First-principles data

| formula | case | theory | remark | result |
|---|---|---|---|---|
| monoclinic (P21/c) ZrO2 with Mg on 3.12% of the cation sites and Mo on 3.12% of the cation sites | stress-free, one quasi-random Zr30MgMoO64 cell | r2SCAN+rVV10 | not checked against measurements | energy relative to the polar Pca21 phase -32.6 meV per formula unit |
| beta-Ga2O3 | vacancy–sulfur complex (V_Ga–S_O), Ga site with 4 O neighbours at a mean 1.84 Å and O site with 3 Ga neighbours at a mean 1.87 Å, magnetic moment 0 μ_B at q = +3 and 1 μ_B at q = +2 | DD-r2SCAN | it has rearranged away from the named sites; the same atoms are lower as another defect; one charge is never the lowest (negative U); one vibration describes it poorly; the host also self-traps holes; such values missed their lab check | emission width at 0 K (hole capture at charge +2) 0.53 eV |
| atomic N adsorbed on fluorinated hexagonal La2O3(0001), with 15.0 F per nm² | θ = 0.83 nm⁻² | r2SCAN+rVV10 | not checked against measurements; one of several forms of this termination; the surface is metastable, as it has a lower form; a bond of the surface opens | adsorption energy (negative if bound) -1.98 eV; adsorption energy (against half a free N2 molecule) 2.82 eV |
| In-Ga-O in the amorphous phase (In:Ga at. ratio 1:1) | Ga atom (bonded to 5 O; to 4 O without the defect; 3.74 Å from the defect) at interstitial H (charge -1; as a hydroxyl; nearest metals In at 2.5 Å, In at 2.5 Å, In at 2.6 Å, In at 2.8 Å and Ga at 3.0 Å) | r2SCAN meta-GGA | not checked against measurements; a learned potential made the glass; metals trap two of the electrons, and in HSE06 such forms are almost never as stable as charge +1; includes a lasting rearrangement of the glass; without the cell's charged background, about 0.2 eV higher per unit of positive charge; with the core hole its sign may differ | initial-state Ga 1s binding-energy shift (relative to its element's mean in the defect-free film) -0.02 eV; initial-state Ga 1s binding-energy shift (relative to the same atom without the defect) -0.33 eV |
| SiO2 on Si(111) | Si atom (bonded to 4 Si at 2.36 to 2.42 Å; 2.4 Å from the defect's centre; 1.5 Å into the Si from the interface) at a Si vacancy (charge -1; spin moment 1 μB; 0.9 Å into the Si from the interface) in a stack | r2SCAN ΔSCF on HSE06 geometries | atoms' shifts narrowly missed their lab check; one small model of the interface; the mean of any spin-split line; the carrier is trapped on other atoms nearby; the frozen core made Si's shifts 12% too large in test molecules | core-level Si 2p binding-energy shift (relative to the same atom without the defect) -0.40 eV |
| amorphous Ga-Zn oxide (Ga:Zn = 5:1) | Ga atom (bonded to 4 O; 3.82 Å from the defect) at an O vacancy (charge 0; the missing O was bonded to 2 Ga and 1 Zn; nearest metals Ga at 1.6 Å, Ga at 1.7 Å, Zn at 2.6 Å, Ga at 3.0 Å and Ga at 3.3 Å) | HSE06 on r2SCAN geometries | such values missed their lab check; a learned potential made the glass | quadrupole coupling C_Q of ⁷¹Ga 19.1 MHz |
| initially bare anatase TiO2(101), after adsorbing 7.8 HCl per nm² | 1.16 nm² cell | rev-vdW-DF2//r2SCAN+rVV10 | a rebuilt layer, which a real surface needn't reach | shift of the vacuum level from the unmodified surface (against the potential deep in the slab) 0.81 eV |
| HfO2:La,H (P21/c monoclinic) with 3.12% cation-site La and 1.56% anion-site H | fully relaxed, single Hf31LaO63H SQS | r2SCAN+rVV10 | - | effective coordination number of La 6.6; mean bond length of La 2.326 Å; effective coordination number of Hf 6.7; mean bond length of Hf 2.126 Å; effective coordination number of O 3.4; mean bond length of O 2.131 Å |